Simulation summary

Calculations on wurtzite MgTe [P63mc] with r²SCAN+rVV10 yield a density ρ of 3.77 g/cm3, an energy relative to competing phases of -493 meV per atom and a cohesive energy of 3.19 eV atom⁻¹. Experimentally, it has a density of 3.86 g/cm³ (hexagonal). Experimentally, MgTe (phase not stated) has a cohesive energy of 132 kcal/mol, or 2.86 eV per atom (four-coordinate structure).
With r²SCAN+U, we obtain for NaGdZn6Ni12O32 [Cm] a density ρ of 5.72 g/cm3 and an energy relative to competing phases of 100 meV per atom.
Calculations on CsAlO(TeO3) [Pnma] with r2SCAN yield a density ρ of 4.50 g/cm3, an energy relative to competing phases of 16 meV per atom and a cohesive energy of 4.66 eV atom⁻¹.
Calculations on ε-Cu3Sb with r2SCAN yield a density ρ of 8.88 g/cm3, a cohesive energy of 3.46 eV atom⁻¹ and a Fermi-level density of states of 0.258 per eV per atom.
Calculations on Cs16W7O29 [P1] with r2SCAN yield a density ρ of 4.92 g/cm3, an energy relative to competing phases of 21 meV per atom and a cohesive energy of 5.17 eV atom⁻¹.
Calculations on Hf4N3 [R3m] with r2SCAN yield a density ρ of 13.55 g/cm3, an energy relative to competing phases of 53 meV per atom, a cohesive energy of 7.33 eV atom⁻¹ and a Fermi-level density of states of 0.38 per eV per atom.
With r²SCAN+rVV10, we obtain for Ir2Te3Se3 [Pmn21] a density ρ of 9.04 g/cm3, an energy relative to competing phases of -3 meV per atom and a cohesive energy of 4.13 eV atom⁻¹.
With r2SCAN, we obtain for Ca3TbAu2As4 [R-3m] a density ρ of 6.79 g/cm3, an energy relative to competing phases of 28 meV per atom and a Fermi-level density of states of 0.26 per eV per atom.
Calculations on RbAc5P4Te2 [P-3m1] with r2SCAN yield a density ρ of 6.33 g/cm3, an energy relative to competing phases of 29 meV per atom and a cohesive energy of 4.77 eV atom⁻¹.
With PBEsol, we obtain for KYZrO4 [P-42_1m] a density ρ of 4.49 g/cm3 and an energy relative to competing phases of 20 meV per atom.
With PBEsol, we obtain for Pd4In3Ge [R3] a density ρ of 10.33 g/cm3, an energy relative to competing phases of 13 meV per atom and a Fermi-level density of states of 0.21 per eV per atom.
Calculations on Ta8CuAu3 [Pmmm] with r2SCAN yield a density ρ of 16.94 g/cm3, a cohesive energy of 6.57 eV atom⁻¹ and a Fermi-level density of states of 0.562 per eV per atom.
With r2SCAN, we obtain for HoSnGe [Cmcm] a density ρ of 8.46 g/cm3, an energy relative to competing phases of -8 meV per atom and a Fermi-level density of states of 0.39 per eV per atom.
Calculations on Sr2(CN2)F2 [P63/mmc] with r²SCAN+rVV10 yield a density ρ of 3.62 g/cm3, an energy relative to competing phases of 11 meV per atom and a cohesive energy of 5.68 eV atom⁻¹.
Calculations on AgPd7O12 [P2/m] with r2SCAN yield a density ρ of 7.49 g/cm3, an energy relative to competing phases of 59 meV per atom, a cohesive energy of 3.72 eV atom⁻¹ and a Fermi-level density of states of 0.20 per eV per atom.
With r2SCAN, we obtain for CuBS2 [Pna21] a density ρ of 4.07 g/cm3, an energy relative to competing phases of -12 meV per atom and a cohesive energy of 4.44 eV atom⁻¹.
With r2SCAN, we obtain for Ti4Sn2O9 [P321] a density ρ of 4.52 g/cm3, an energy relative to competing phases of 113 meV per atom, a cohesive energy of 6.12 eV atom⁻¹ and a Fermi-level density of states of 0.35 per eV per atom.
With r2SCAN, we obtain for Ti2N [P-3m1] a density ρ of 4.93 g/cm3, a cohesive energy of 6.15 eV atom⁻¹ and a Fermi-level density of states of 0.754 per eV per atom. In experiments on Ti2N (P42/mnm), the density is 4.91 g/cm³ (X-ray density).
With r2SCAN, we obtain for Ni9CdInSnN3 [Amm2] a density ρ of 8.98 g/cm3, an energy relative to competing phases of 12 meV per atom, a cohesive energy of 4.30 eV atom⁻¹ and a Fermi-level density of states of 0.33 per eV per atom.
With r2SCAN, we obtain for Heusler ScPd2Al a density ρ of 7.41 g/cm3, an energy relative to competing phases of -34 meV per atom, a cohesive energy of 4.92 eV atom⁻¹ and a Fermi-level density of states of 0.46 per eV per atom.
With r²SCAN+U, we obtain for KFeSi4O10 [P2_12_12] a density ρ of 2.81 g/cm3 and an energy relative to competing phases of 55 meV per atom.
With r2SCAN, we obtain for ordered RuGe0.25Si0.75 [R3] a density ρ of 8.73 g/cm3, an energy relative to competing phases of 13 meV per atom and a cohesive energy of 5.93 eV atom⁻¹.
Calculations on Mg4RuBr4Cl6 [C2/m] with r²SCAN+rVV10 yield a density ρ of 3.49 g/cm3, an energy relative to competing phases of 30 meV per atom and a cohesive energy of 3.56 eV atom⁻¹.
Calculations on Fe9Ni2Ga [P-3m1] with r2SCAN yield a density ρ of 8.07 g/cm3, an energy relative to competing phases of 89 meV per atom, a cohesive energy of 4.52 eV atom⁻¹ and a Fermi-level density of states of 0.83 per eV per atom.